PBEsol gives the (110) surface of Ta8Co [I4/mmm] (13.5 Å film) an average DOS within approximately ±0.2 eV of the Fermi level of 0.939 states/eV per atom.
r2SCAN gives Ti3Ir2RhIn3 [P-62m] a V/N of 17 Å³ per atom.
r2SCAN predicts that In6AlPSb6 [P1] has a calculated widest DOS gap near the Fermi level EF of 0.400 eV and a calculated HOMO-LUMO gap of 0.400 eV.
HSE06 predicts that the (100) facet of SrMg2PtSi [I4mm] (t_film = 8.8 Å) has a work function Φ of 3.4 eV.
rVV10 predicts that a sheet of Sr2SnI6 [C2/m] (1 layer) has a calculated minimum vertical band gap of 2.718 eV.
r²SCAN-L gives SrAuAl6 [P4/mmm] a calculated bandgap of 0.0 eV.
SG4 gives post-perovskite CaIrO3 an average DOS within approximately ±0.4 eV of the Fermi level of 0.530 states/eV per atom.
BLYP gives the (001) surface of CaLaSi2 [Cmcm] (13.1 Å film) an average DOS within approximately ±0.2 eV of the Fermi level of 0.481 states/eV per atom.
TM predicts that Fe5CoRh2 [I4/mmm] has an average DOS within approximately ±0.4 eV of the Fermi level of 0.633 states/eV per atom, a DOS spin polarization near EF of -51.78 % and a max. atomic spin moment ms of 2.950 μ_B.
r²SCAN+D3(BJ) predicts that the (100) surface of ScAl2Si [I-4m2] (9.7 Å film) has an average DOS within approximately ±0.2 eV of the Fermi level of 0.452 states/eV per atom.
HISS predicts that a (10-10) film of Ti4Ir3 (about 13 Å thick, with Nb for the outermost Ti) has an average DOS within approximately ±0.2 eV of the Fermi level of 0.442 states/eV per atom.
r²SCAN+D3(BJ) gives Zn3GeTe2F6 [C2] a formation enthalpy of -1.9 eV/atom.
r²SCAN+D3(BJ) gives a sheet of TaW4S8Se2 [Cm] (number of layers: 1) an average DOS within approximately ±0.2 eV of the Fermi level of 0.220 states/eV per atom.
HSE06 gives the Te_S defect in YTlSSe [P6_3mc] (1 of 8 replaced) a calculated widest DOS gap near the Fermi level EF of 1.923 eV and a calculated HOMO-LUMO gap of 1.923 eV.
r²SCAN+rVV10 gives the neutral V_F defect (site 1 of 3) in MgSnFeF6 [C2] (periodic cell with 27 atoms) a total magnetization of the cell of 11 μ_B and a max. atomic spin moment ms of 3.522 μ_B.
r2SCAN gives the neutral In_As defect (site 5 of 5) in In7GaAs7Sb [Cm] (periodic cell with 32 atoms) a mean outward relaxation of the nearest neighbours around the defect of 0.122 Å and a greatest distance moved by any host atom of 0.260 Å.